Calculated properties

rev-vdW-DF2//r2SCAN+rVV10 run on α-cristobalite SiO2(101) with 4.9 single silanols per nm², etch step (*O)2(*S)SiF + H2O(g) → (*O)(*S)SiF(OH) + *OH (H2O breaking the Si-O back bond; S in place of one of the site's O neighbours), 1.63 nm² cell (remark: not checked against measurements) finished: adsorption energy of the unreacted molecule (negative = exothermic) = -0.60 eV, reaction energy ΔE_r from the isolated reactants to the product = 0.40 eV, product energy relative to the isolated reactants, at the most favourable site found = -0.11 eV
HSE06-D3(BJ)//r2SCAN+rVV10 run on Si(111), with one OH on each top Si atom, reaction O-H* + MoO2Cl2 → O-MoO2Cl* + HCl (first ligand exchange), surface cell area 1.15 nm² (remark: not checked against measurements) finished: precursor-state adsorption energy before reaction (negative = bound) = -1.01 eV, E_rxn (separated products vs. separated reactants) = -0.52 eV, E_rxn with the gaseous product still adsorbed, relative to the separated reactants = -0.86 eV, desorption energy of the volatile product = 0.34 eV
r2SCAN+rVV10 run on clean Si(001)-2×1, reaction AsH3(g) → AsH2* + H* (dissociative adsorption; AsH2 goes to the Si atom and H to the C atom) at the two atoms of one dimer (bare Si and bare C), 2.36 nm² cell (remark: not checked against measurements) finished: precursor-state adsorption energy before reaction (negative = bound) = -0.73 eV, overall reaction energy, from the separated reactants to the product = -2.59 eV
rev-vdW-DF2//r2SCAN+rVV10 run on GaN(0001) with adsorbed H, reaction CH3(g) + H* → CH4(g) (abstraction by a radical) at a surface Ga atom, θ(H) = 3/4, in-plane cell area 1.05 nm² (remark: not checked against measurements) finished: precursor-state adsorption energy before reaction (negative = bound) = -0.92 eV, E_rxn (separated products vs. separated reactants) = -1.30 eV, E_rxn with the gaseous product still adsorbed, relative to the separated reactants = -1.55 eV, desorption energy of the volatile product = 0.25 eV
rev-vdW-DF2//r2SCAN+rVV10 run on Ru(0001) with O adatoms occupying one in four hcp hollows in a (2×2) array, reaction Pt(MeCp)Me3 → Pt(MeCp)Me2* + Me* (dissociative adsorption), surface cell area 1.01 nm² (remark: not checked against measurements) finished: precursor-state adsorption energy before reaction (negative = bound) = -1.01 eV, overall reaction energy, from the separated reactants to the product = -0.87 eV, energy change from the separated reactants to the product, at the best site located = -1.67 eV
rev-vdW-DF2//r2SCAN+rVV10 run on β-phase Si3N4 (0001) surface functionalized with NH2 at 6.0 groups/nm² and NH at 6.0 groups/nm², etch step (*N)2SnF2 + HCl(g) → (*N)SnClF2 + *NH (HCl breaking the Sn-N back bond; once the site has reacted with 1 HF; Sn in place of the reacting Si atom; the site also has a dative bond to *NH2), 1.50 nm² supercell (remark: not checked against measurements; a lower adsorbed state, with the proton already passed, may exist; a proton is already shared or passed in the adsorbed state) finished: adsorption energy of the pre-reaction complex (negative if exothermic) = -0.96 eV
rev-vdW-DF2//r2SCAN+rVV10 run on H/Si(001)-(2×1), reaction SnH4(g) + H* → SnH3* + H2(g) (exchange with a surface group; the two bonds swap partners) at a surface Ge atom next to Si, surface cell area 2.36 nm² (remark: not checked against measurements) finished: precursor-state adsorption energy before reaction (negative = bound) = -0.22 eV, E_rxn (separated products vs. separated reactants) = -0.69 eV, E_rxn with the gaseous product still adsorbed, relative to the separated reactants = -0.71 eV, desorption energy of the volatile product = 0.03 eV
HSE06-D3(BJ)//r2SCAN+rVV10 run on amorphous AlF3, ligand transfer F* + Si(CH3)4 → CH3* + SiF(CH3)3, which hands CH3 to a top Al atom (originally bonded to 5 F), 1.39 nm² cell (remark: not checked against measurements; one site of one small amorphous model) finished: adsorption energy of the unreacted molecule (negative = exothermic) = -0.71 eV, reaction energy at infinite separation of both reactants and products = 0.24 eV, energy change from the separated reactants to the products as adsorbed, desorption not included = -0.07 eV, energy to desorb the gaseous product = 0.31 eV
rev-vdW-DF2//r2SCAN+rVV10 run on bare surface of noncrystalline InGaZnO4, etch step *InF + HF(g) → *InF-F + H (on 1 O) (HF splitting its H-F bond; once the site has reacted with 1 HF), at a site with one In that starts bonded to O at 1.98, O at 2.07, O at 2.15, O at 2.56 and F at 2.09 Å, 1.16 nm² cell (remark: not checked against measurements; one patch of a glass that a learned potential made) finished: adsorption energy of the pre-reaction complex (negative if exothermic) = -1.23 eV, energy of the product state with respect to the non-interacting reactants = -1.35 eV
r2SCAN+rVV10 run on Si(001)-(2×1):H with one As atom immediately below the reaction site, which is itself not part of the H coverage, reaction SiH2Cl2(g) → SiH2Cl* + Cl* (dissociative adsorption) at the two atoms of one dimer (bare Si and bare Si), surface cell area 2.36 nm² (remark: not checked against measurements) finished: precursor-state adsorption energy before reaction (negative = bound) = -0.37 eV, overall reaction energy, from the separated reactants to the product = -1.52 eV
rev-vdW-DF2//r2SCAN+rVV10 run on hydroxylated rutile SnO2(110) with 4.7 terminal and 4.7 bridging OH groups per nm², reaction O-GaMe2* + H2O → O-GaMe(OH)* + CH4 (co-reactant's ligand exchange; following O-H* + GaMe3 → O-GaMe2* + CH4; the grafted Ga is bonded to one O and one OH of the surface), surface cell area 1.29 nm² (remark: not checked against measurements; sensitive to the slab's thickness) finished: precursor-state adsorption energy before reaction (negative = bound) = -0.75 eV, E_rxn (separated products vs. separated reactants) = -1.29 eV, E_rxn with the gaseous product still adsorbed, relative to the separated reactants = -1.45 eV, desorption energy of the volatile product = 0.16 eV
HSE06-D3(BJ)//r2SCAN+rVV10 run on fluorinated α-Al2O3(0001), with 15.3 F per nm², ligand transfer F* + SiHCl(CH3)2 → Cl* + SiHF(CH3)2, which hands Cl to a top Al atom (originally bonded to 3 O and 3 F), 1.37 nm² cell (remark: not checked against measurements) finished: adsorption energy of the unreacted molecule (negative = exothermic) = -0.38 eV, energy of reaction from isolated reactants to desorbed products, with the surface in its most stable structure found = 0.65 eV